LaInSn2 [P4/mmm] by r2SCAN meta-GGA -> electric field gradient V_zz at La -0.25 ×10²¹ V/m², asymmetry parameter of the electric field gradient at La 0.00, magnitude of C_Q(La) 1.25 MHz, highest pure quadrupole resonance frequency of lanthanum 0.267 MHz, electric field gradient V_zz at In 8.83 ×10²¹ V/m², asymmetry parameter of the electric field gradient at In 0.00
BaSrAgGe3 [Fmmm] by r2SCAN meta-GGA -> imaginary part of the interband dielectric function at 0.5 eV 13, imaginary part of the interband dielectric function at 0.75 eV 20, imaginary part of the interband dielectric function at 1 eV 18, imaginary part of the interband dielectric function at 1.25 eV 14, imaginary part of the interband dielectric function at 1.5 eV 13, imaginary part of the interband dielectric function at 2 eV 16
LiNd2FeO6 [R-3, rhombohedral] by HSE06 hybrid DFT (remark: 4f levels left out) -> calculated direct band gap 2.76 eV
MnPd4Al3 [R-3m, rhombohedral] by r2SCAN meta-GGA -> volume per atom 14.4 Å^3/atom
Na3La2PaSe6 [C2/m, monoclinic] by r²SCAN+rVV10 -> mean Bader basin volume V_Bader of Na 9.7 Å^3, mean Bader basin volume V_Bader of La 22.4 Å^3, mean Bader basin volume V_Bader of Pa 22.4 Å^3, mean Bader basin volume V_Bader of Se 38.5 Å^3
LaNpTe6 [Amm2, orthorhombic] by r²SCAN+rVV10 -> total magnetic moment per atom 0.00 μB/atom
Pd5Au4 [C2/m] by r2SCAN meta-GGA -> shear modulus 32.9 GPa, E-modulus 92.8 GPa, lateral contraction ratio ν 0.41, crystallographic density D_x 15.2 g/cm³, bulk modulus under hydrostatic loading 170 GPa, universal anisotropy index A^U 6.2
KYP2Se6 [P212121, orthorhombic] by r²SCAN+rVV10 -> shortest P–Se bond length 2.15 angstrom, shortest Y–Se bond length 2.94 angstrom, shortest K–Se bond length 3.41 angstrom